First-principles data

Formula & Space group & System & Theory & Remark & Formation energy [eV] \\
\hline
HfIrGe & P63mc & neutral Ir vacancy, 36-atom cell, from the pure elements & BEEF-vdW & doubtful: it includes the strain energy of another functional's geometry & 1.56 \\